{"formula": "Cs2Mo4O13", "sg": "R3", "case": "temperature: 300, mass of: Cs, mass: 204.4", "xc": "Boltzmann equation in r2SCAN+U, with Cs's mass set to 204.4", "share of the lattice thermal conductivity that is tunnelling between modes at 300 K by the Boltzmann equation in r2SCAN+U, with one element's mass changed [%]": 24.00, "share of the heat-carrying phonons' scattering that is by four-phonon collisions at 300 K by the Boltzmann equation in r2SCAN+U, with one element's mass changed [%]": 15.0, "free path beyond which half of the heat is carried at 300 K by the Boltzmann equation in r2SCAN+U, with one element's mass changed [nm]": 5.8, "lattice thermal conductivity along a at 300 K by the Boltzmann equation in r2SCAN+U, with one element's mass changed [W/(m K)]": 1.42, "lattice thermal conductivity along b at 300 K by the Boltzmann equation in r2SCAN+U, with one element's mass changed [W/(m K)]": 1.42, "lattice thermal conductivity along c at 300 K by the Boltzmann equation in r2SCAN+U, with one element's mass changed [W/(m K)]": 0.48}
{"formula": "delafossite silver cobaltite", "sg": "R-3m, No. 166", "case": "temperature: 300, mass of: Ag, mass: 23.0", "xc": "Boltzmann equation in r2SCAN+U, with Ag's mass set to 23", "share of the lattice thermal conductivity that is tunnelling between modes at 300 K by the Boltzmann equation in r2SCAN+U, with one element's mass changed [%]": 0.07, "share of the heat-carrying phonons' scattering that is by four-phonon collisions at 300 K by the Boltzmann equation in r2SCAN+U, with one element's mass changed [%]": 12.1, "free path beyond which half of the heat is carried at 300 K by the Boltzmann equation in r2SCAN+U, with one element's mass changed [nm]": 77.8, "lattice thermal conductivity along a at 300 K by the Boltzmann equation in r2SCAN+U, with one element's mass changed [W/(m K)]": 112.63, "lattice thermal conductivity along b at 300 K by the Boltzmann equation in r2SCAN+U, with one element's mass changed [W/(m K)]": 112.63, "lattice thermal conductivity along c at 300 K by the Boltzmann equation in r2SCAN+U, with one element's mass changed [W/(m K)]": 62.68}
{"formula": "delafossite CuRhO2", "sg": "R-3m, No. 166", "case": "temperature: 300, mass of: O, mass: 48.0", "xc": "Boltzmann equation in r2SCAN+U, with O's mass set to 48", "share of the lattice thermal conductivity that is tunnelling between modes at 300 K by the Boltzmann equation in r2SCAN+U, with one element's mass changed [%]": 0.20, "share of the heat-carrying phonons' scattering that is by four-phonon collisions at 300 K by the Boltzmann equation in r2SCAN+U, with one element's mass changed [%]": 19.9, "free path beyond which half of the heat is carried at 300 K by the Boltzmann equation in r2SCAN+U, with one element's mass changed [nm]": 66.4, "lattice thermal conductivity along a at 300 K by the Boltzmann equation in r2SCAN+U, with one element's mass changed [W/(m K)]": 44.12, "lattice thermal conductivity along b at 300 K by the Boltzmann equation in r2SCAN+U, with one element's mass changed [W/(m K)]": 44.12, "lattice thermal conductivity along c at 300 K by the Boltzmann equation in r2SCAN+U, with one element's mass changed [W/(m K)]": 39.91}
{"formula": "spinel zinc cobaltite", "case": "temperature: 300, mass of: Zn, mass: 24.3", "xc": "Boltzmann equation in r2SCAN+U+rVV10, with Zn's mass set to 24.3", "share of the lattice thermal conductivity that is tunnelling between modes at 300 K by the Boltzmann equation in r2SCAN+U, with one element's mass changed [%]": 1.00, "share of the heat-carrying phonons' scattering that is by four-phonon collisions at 300 K by the Boltzmann equation in r2SCAN+U, with one element's mass changed [%]": 3.0, "free path beyond which half of the heat is carried at 300 K by the Boltzmann equation in r2SCAN+U, with one element's mass changed [nm]": 302.2, "lattice thermal conductivity along a at 300 K by the Boltzmann equation in r2SCAN+U, with one element's mass changed [W/(m K)]": 91.83, "lattice thermal conductivity along b at 300 K by the Boltzmann equation in r2SCAN+U, with one element's mass changed [W/(m K)]": 91.83, "lattice thermal conductivity along c at 300 K by the Boltzmann equation in r2SCAN+U, with one element's mass changed [W/(m K)]": 91.83}
{"formula": "Pt2TiO6", "sg": "P4_2/mnm, No. 136", "case": "temperature: 300, mass of: Pt, mass: 47.9", "xc": "Boltzmann equation in r2SCAN+U, with Pt's mass set to 47.9", "share of the lattice thermal conductivity that is tunnelling between modes at 300 K by the Boltzmann equation in r2SCAN+U, with one element's mass changed [%]": 1.62, "share of the heat-carrying phonons' scattering that is by four-phonon collisions at 300 K by the Boltzmann equation in r2SCAN+U, with one element's mass changed [%]": 6.2, "free path beyond which half of the heat is carried at 300 K by the Boltzmann equation in r2SCAN+U, with one element's mass changed [nm]": 69.0, "lattice thermal conductivity along a at 300 K by the Boltzmann equation in r2SCAN+U, with one element's mass changed [W/(m K)]": 28.92, "lattice thermal conductivity along b at 300 K by the Boltzmann equation in r2SCAN+U, with one element's mass changed [W/(m K)]": 28.92, "lattice thermal conductivity along c at 300 K by the Boltzmann equation in r2SCAN+U, with one element's mass changed [W/(m K)]": 37.56}